According to HSE06 ΔSCF on r2SCAN+rVV10 geometries, a Cl atom (bonded to Cl; accepting an H bond from O) of intact adsorbed Cl2 on hydroxylated monoclinic HfO₂ (1̄11) facet with 2.3 terminal OH and 2.3 μ-OH groups per nm² (coverage 0.76 × 10¹⁴ cm⁻²) (remark: not checked against measurements; less sure, as electrons probably drifted into a level that the hole pulls down) has a core-level Cl 2p3/2 binding-energy shift (relative to Cl bonded to Cl in gaseous Cl2) of -3.14 eV.
According to PBEsol ΔSCF on r2SCAN+rVV10 geometries, a Cl atom (in ClTi; bonded to Ti) of the adsorbed product of the step TiCl2* → TiCl* + Cl* (earlier: TiCl4 dissociates at its bond to Cl, then the fragment gives Cl to the face) on uncovered (0001) face of ruthenium (coverage 0.99 × 10¹⁴ cm⁻²) (remark: not checked against measurements; the product may have lower forms; a charge-transfer final state, so the main line may lie higher) has a core-level Cl 2p3/2 binding-energy shift (relative to Cl bonded to Ti in gaseous TiCl4, after adding the adsorbate-free surface's work function) of -2.90 eV.
According to r2SCAN ΔSCF on r2SCAN+rVV10 geometries, a Cl atom (bonded to Al of the surface) of the adsorbed product of the step HfCl4 → HfCl3* + Cl* on clean α-Al₂O₃(0001) surface (coverage 0.73 × 10¹⁴ cm⁻²) (remark: not checked against measurements; the product may have lower forms) has a core-level Cl 2p3/2 binding-energy shift (relative to Cl bonded to Hf in gaseous HfCl4) of -3.46 eV, an initial-state part of the Cl 2p3/2 shift (relative to Cl bonded to Hf in gaseous HfCl4) of -3.06 eV and a final-state (screening) part of the Cl 2p3/2 shift (relative to Cl bonded to Hf in gaseous HfCl4) of -0.40 eV.
At the RPBE ΔSCF on r2SCAN+rVV10 geometries level, a Cl atom (bonded to Si of the surface; one of 2 alike) of reacted Si2Cl6 (split into Cl4Si2 (on Ni and Si) and 2 × Cl (on Si)) on bare NiSi (010) substrate (Pnma axes, b < a, c) (coverage 0.89 × 10¹⁴ cm⁻²) (remark: not checked against measurements; the thin slab distorts; the surface is metastable, as it has a lower form; other products may be lower) shows a core-level Cl 2p3/2 binding-energy shift (relative to Cl bonded to Si in gaseous Si2Cl6, after adding the adsorbate-free surface's work function) of -3.20 eV.
According to r2SCAN ΔSCF on r2SCAN+rVV10 geometries, a Cl atom (bonded to Al; accepting an H bond from O) of intact adsorbed AlMe2Cl on α-quartz SiO₂(0001) with a geminal silanol density of 9.7 nm⁻² (coverage 0.70 × 10¹⁴ cm⁻²) (remark: not checked against measurements) has a core-level Cl 2p3/2 binding-energy shift (relative to Cl bonded to Al in gaseous AlMe2Cl) of -1.09 eV, an initial-state part of the Cl 2p3/2 shift (relative to Cl bonded to Al in gaseous AlMe2Cl) of -0.22 eV and a final-state (screening) part of the Cl 2p3/2 shift (relative to Cl bonded to Al in gaseous AlMe2Cl) of -0.87 eV.
At the r2SCAN ΔSCF on r2SCAN+rVV10 geometries level, a Cl atom (bonded to 3 Ir of the surface) of adsorbed atomic Cl on uncovered (111) face of iridium (coverage 0.98 × 10¹⁴ cm⁻²) (remark: not checked against measurements) shows a core-level Cl 2p3/2 binding-energy shift (relative to Cl bonded to H in gaseous HCl, after adding the adsorbate-free surface's work function) of -3.00 eV, an initial-state part of the Cl 2p3/2 shift (relative to Cl bonded to H in gaseous HCl, after adding the adsorbate-free surface's work function) of 1.81 eV and a final-state (screening) part of the Cl 2p3/2 shift (relative to Cl bonded to H in gaseous HCl, after adding the adsorbate-free surface's work function) of -4.81 eV.
At the HSE06 ΔSCF on r2SCAN+rVV10 geometries level, a Cl atom (bonded to Zr; accepting an H bond from O; Cl-Zr 2.44 Å) of intact adsorbed ZrCl4 on amorphous InGaZnO4 with 6.9 OH per nm² (coverage 0.86 per nm²) (remark: not checked against measurements; one small patch, and a learned potential made the glass; the surface is metastable, as it has a lower form; a bond of the surface opens) shows a core-level Cl 2p3/2 binding-energy shift (relative to Cl bonded to Zr in gaseous ZrCl4) of -3.59 eV.
At the PBEsol ΔSCF on r2SCAN+rVV10 geometries level, a Cl atom (bonded to Ti; one of 2 alike) of intact adsorbed TiCl4 on Mo(110) with one threefold-site O atom per two top-layer Mo atoms (2×1 periodicity) (coverage 0.89 × 10¹⁴ cm⁻²) (remark: not checked against measurements; partly dissociated, with a bond stretched by over 18%; at best metastable, as a reacted form is lower) shows a core-level Cl 2p3/2 binding-energy shift (relative to Cl bonded to Ti in gaseous TiCl4, after adding the adsorbate-free surface's work function) of -2.89 eV.
At the r2SCAN ΔSCF on r2SCAN+rVV10 geometries level, a Cl atom (bonded to Zr; one of 2 alike) of intact adsorbed ZrCl4 on bare Si(100) slab with p(2×2) dimer buckling (coverage 0.85 × 10¹⁴ cm⁻²) (remark: not checked against measurements; partly dissociated, with a bond stretched by over 18%; at best metastable, as a reacted form is lower) shows a core-level Cl 2p3/2 binding-energy shift (relative to Cl bonded to Zr in gaseous ZrCl4) of -2.86 eV, an initial-state part of the Cl 2p3/2 shift (relative to Cl bonded to Zr in gaseous ZrCl4) of -1.01 eV and a final-state (screening) part of the Cl 2p3/2 shift (relative to Cl bonded to Zr in gaseous ZrCl4) of -1.85 eV.
At the HSE06 ΔSCF on r2SCAN+rVV10 geometries level, a Cl atom (in Cl2HSi; bonded to Si; one of 2 alike) of reacted SiHCl3 (split into Cl2HSi (on Ge) and Cl (on Si)) on clean, dimerized Si₀.₅Ge₀.₅(100) with p(2x2) dimer buckling (coverage 0.82 × 10¹⁴ cm⁻²) (remark: not checked against measurements; one random arrangement of the alloy; other products may be lower) shows a core-level Cl 2p3/2 binding-energy shift (relative to Cl bonded to Si in gaseous SiHCl3) of -1.92 eV.
At the RPBE ΔSCF on r2SCAN+rVV10 geometries level, a Cl atom (bonded to Si and Co of the surface) of reacted HfCl4 (split into Cl3Hf (on Co and Si) and Cl (on Co and Si)) on bare CoSi₂(111) slab whose topmost trilayer is Si–Co–Si (coverage 0.91 × 10¹⁴ cm⁻²) (remark: not checked against measurements; other products may be lower) shows a core-level Cl 2p3/2 binding-energy shift (relative to Cl bonded to Hf in gaseous HfCl4, after adding the adsorbate-free surface's work function) of -2.11 eV.
At the PBEsol ΔSCF on r2SCAN+rVV10 geometries level, a Cl atom (in Cl4Ta; bonded to Ta, and to Ru of the surface) of reacted TaCl5 (split into Cl4Ta (on Al and Ru) and Cl (on Al and Ru)) on bare (110) face of RuAl (coverage 1.00 × 10¹⁴ cm⁻²) (remark: not checked against measurements; other products may be lower) shows a core-level Cl 2p3/2 binding-energy shift (relative to Cl bonded to Ta in gaseous TaCl5, the mean over its unlike such atoms, after adding the adsorbate-free surface's work function) of -2.27 eV.
According to r2SCAN ΔSCF on r2SCAN+rVV10 geometries, a Cl atom (in Cl5Si2; bonded to Si, and to Cu of the surface) of reacted Si2Cl6 (split into Cl5Si2 (on Cu) and Cl (on Cu)) on uncovered (111) face of copper (coverage 1.14 × 10¹⁴ cm⁻²) (remark: not checked against measurements; other products may be lower) has a core-level Cl 2p3/2 binding-energy shift (relative to Cl bonded to Si in gaseous Si2Cl6, after adding the adsorbate-free surface's work function) of -1.92 eV, an initial-state part of the Cl 2p3/2 shift (relative to Cl bonded to Si in gaseous Si2Cl6, after adding the adsorbate-free surface's work function) of 0.35 eV and a final-state (screening) part of the Cl 2p3/2 shift (relative to Cl bonded to Si in gaseous Si2Cl6, after adding the adsorbate-free surface's work function) of -2.27 eV.